## gaseous AlMe2(iPr)⁺, doublet, cation of: isopropyldimethylaluminium
ωB97X-D3(BJ) results
shortest centre–ligand Al–C bond distance: 1.917 Å
maximum Al–C distance (central atom to ligand): 2.215 Å
smallest angle subtended at aluminum by two bonded carbon atoms: 108 degrees
largest C–Al–C bond angle: 145 degrees

## gaseous AlCpH, name: (cyclopentadienyl)hydridoaluminium
ωB97X-D3(BJ) results
shortest centre–ligand Al–C bond distance: 2.223 Å
maximum Al–C distance (central atom to ligand): 2.392 Å
r(Al-H) (center to ligand): 1.628 Å
angle between the Al–Cp centroid vector and the Al–H bond: 128 degrees

## gaseous AlMe2(CH2SiMe3)⁻, doublet, anion of: dimethyl(trimethylsilylmethyl)aluminium
ωB97X-D3(BJ) results
remark: the ion is at best metastable
shortest centre–ligand Al–C bond distance: 2.015 Å
maximum Al–C distance (central atom to ligand): 2.026 Å
smallest angle subtended at aluminum by two bonded carbon atoms: 110 degrees
largest C–Al–C bond angle: 113 degrees

## gaseous Al(EtCp)Me2, name: (ethylcyclopentadienyl)dimethylaluminium
ωB97X-D3(BJ) results
shortest centre–ligand Al–C bond distance: 1.970 Å
maximum Al–C distance (central atom to ligand): 2.318 Å
C–Al–C angle: 111 degrees
smallest C-Al-EtCp angle: 124 degrees
largest C-Al-EtCp angle: 125 degrees

## gaseous AlMe2(OiPr)⁻, doublet, anion of: isopropoxodimethylaluminium (DMAI)
ωB97X-D3(BJ) results
remark: the ion is at best metastable
shortest centre–ligand Al–C bond distance: 1.999 Å
maximum Al–C distance (central atom to ligand): 2.010 Å
aluminum–oxygen distance: 1.778 Å
C–Al–C angle: 113 degrees
C-Al-O bond angle (min.): 107 degrees
largest C–Al–O bond angle: 110 degrees

## gaseous AlMe2(OH2)⁻, singlet, in loosely held pieces, anion of: aquadimethylaluminium
ωB97X-D3(BJ) results
distance between the closest pair of aluminum and carbon atoms: 2.044 Å
aluminum–oxygen distance: 3.693 Å

## gaseous AlMe2Ph
PBE0-D3(BJ) results
shortest center-to-ligand Al-C distance: 1.953 Å
largest Al-C separation between central Al and a ligand C: 1.956 Å
IAO partial charge of the central Al atom: 1.13 e
q(Al) of the central atom from Bader analysis: 2.30 e